Simulation summary

Formula; Space group; Theory; Result
RbCrP2Se5S2; C2; r2SCAN+rVV10 shifted to the HSE06 gap; "theoretical onset above band gap 0.08 eV; onset of direct absorption at 10 per μm 2.90 eV; direct absorption at 589 nm 0.00 per μm; efficiency of an ideal solar cell 0.5 μm thick by direct absorption 10.5 %"
Na2Y2B2TeO10; P21/c; r2SCAN; "electrons per atom (filled shells, Te 5p) 1.3; band centre from the valence band top (filled shells, Te 5p) -5.45 eV; electrons per atom (filled shells, O 2p) 5.0; band centre from the valence band top (filled shells, O 2p) -2.28 eV"
Sr2CaSe3; Immm; r2SCAN+rVV10; "electron density of states mass 0.95 m_e; effective density of conduction states at 300 K 2.3e+19 per cm³; distance to the next conduction band 0.63 eV; hole mass 0.80 m_e; hole density of states mass 1.5 m_e; effective density of valence states at 300 K 4.4e+19 per cm³"
CuAs2O6; C2/m; r2SCAN+U; mean spins with what they induce (Cu) 1 μB
CaAl2Se4; I422; HSE06; theoretical band gap 3.74 eV
CaEu2Cu2O6; C2/c; r2SCAN+U; "site moments (Eu) 6.02 μB; site moments (Cu) 0.61 μB"
Mg2ZnAl; Amm2; r2SCAN; "mean Bader basin volume (Mg) 7.3 Å³; mean Bader basin volume (Zn) 30.2 Å³; mean Bader basin volume (Al) 29.8 Å³"
Ti7MoN8; Fm-3m; r2SCAN; "absorption of a small sphere in water (400 to 700 nm) 42 μm²/μm³; absorption of a small sphere in water (700 to 1350 nm) 2.0 μm²/μm³"
Ag2P2O7; C2/c; HSE06; sizes of the largest moments within atomic spheres (Ag) 0.55 μB
ScPdCuSi2; I-4m2; r2SCAN; "mean Bader charge (Sc) 1.61 e; mean Bader charge (Pd) -0.99 e; mean Bader charge (Cu) -0.14 e; mean Bader charge (Si) -0.24 e"
Ba2CuZn3Ga4; P-4m2; r2SCAN; "permittivity at 633 nm (ε1) -6.6; permittivity at 633 nm (ε2) 14"
Tl3La2NdSe6; C2/m; r2SCAN+rVV10; mean electron effective mass 1.00 m_e
Na2FeNiAs2; P-4m2; r2SCAN; "nearest neighbours (Fe–As) 2.40 Å; nearest neighbours (Ni–As) 2.40 Å; nearest neighbours (Na–As) 3.01 Å"
Zr4Ir3Pd; Pm; r2SCAN; volume 18.5 Å³/atom
Sc4AsPS2; P2/m; r2SCAN; "plasma frequency 4.71 eV; rms Fermi velocity 6.52 ×10⁵ m/s; resistivity times mean free path 15.1 ×10⁻¹⁶ Ω m²; lowest plasma frequency 4.70 eV; highest plasma frequency 4.74 eV; resistivity times mean free path along best axis 14.8 ×10⁻¹⁶ Ω m²"
Ba2CaZn3F12; R-3m; r2SCAN+SOC; "valence spin splitting 0.00 meV; valence spin splitting coefficient α 0.00 eV Å; conduction spin splitting 0.00 meV; conduction spin splitting coefficient α 0.00 eV Å"
Sc3Cu8Zn; R3m; r2SCAN; "permittivity at 633 nm (ε1) -4.6; permittivity at 633 nm (ε2) 19"
PdRuF5; P-1; r2SCAN; theoretical whole band gap of the insulating spin 1.85 eV
Cs7SbH2Br2; Imm2; r2SCAN+rVV10; "electrons per atom (filled shells, Cs 5p) 6.0; band centre from the valence band top (filled shells, Cs 5p) -10.10 eV; electrons per atom (filled shells, Sb 5s) 1.8; band centre from the valence band top (filled shells, Sb 5s) -7.20 eV; electrons per atom (filled shells, Sb 5p) 4.7; band centre from the valence band top (filled shells, Sb 5p) -0.36 eV"
Cu8SnS8; P-4m2; r2SCAN; "interband ε2 (3 eV) 1.9; interband ε2 (5 eV) 6.4"
Pd8Si2Te; C2/m; r2SCAN; "field gradient Vzz (Si) -0.84 ×10²¹ V/m²; field gradient's asymmetry (Si) 0.36; field gradient Vzz (Te) 6.57 ×10²¹ V/m²; field gradient's asymmetry (Te) 0.39"
Hf6In2N; Fm-3m; r2SCAN; "wavelength (dip in reflectance) 440 nm; reflectance (dip in reflectance) 47 %"
Ba2InGe3; Cm; r2SCAN; elastic constant (C46) -4.0 GPa
Y2Pd2Si3; Cmcm; r2SCAN; "states at the Fermi level per eV per atom of its element (Y 4d) 0.55; states at the Fermi level per eV per atom of its element (Pd 4d) 0.32; states at the Fermi level per eV per atom of its element (Si 3p) 0.32"
KMnICl2; P21/m; r2SCAN+U+rVV10; net magnetic moment 0.00 μB/atom
CaGaTeO5; C2/c; r2SCAN; "wavelength (dip in reflectance) 710 nm; reflectance (dip in reflectance) 8 %"
TlV5Se8; Cm; r2SCAN; "sizes of spin moments (with spin-orbit coupling, V) 1.85 μB; net spin moment (with spin-orbit coupling) 10.00 μB per formula unit"
Tl2PbBe2F8; R-3m; r2SCAN+SOC; r2SCAN gap with the coupling 4.71 eV
HgInAlTe4; I-4; r2SCAN+rVV10; distance to the next valence band 0.00 eV
CaPt2Zn5; Immm; r2SCAN; "colour CIELAB (L*) 88; colour CIELAB (a*) -4; colour CIELAB (b*) 5; colour CIELAB (C*) 6"
Tm2Pd2In; P4/mbm; r2SCAN; "elastic constant (C11) 146 GPa; elastic constant (C12) 78.9 GPa; elastic constant (C13) 77.7 GPa; elastic constant (C33) 131 GPa; elastic constant (C44) 46.3 GPa; elastic constant (C66) 42.5 GPa"
RbScInTe3; P21/m; r2SCAN+rVV10; "field gradient Vzz (Rb) -2.03 ×10²¹ V/m²; field gradient's asymmetry (Rb) 0.58; quadrupole coupling size (Rb) 6.55 MHz; highest NQR line (Rb) 3.46 MHz; field gradient Vzz (Sc) -1.11 ×10²¹ V/m²; field gradient's asymmetry (Sc) 0.46"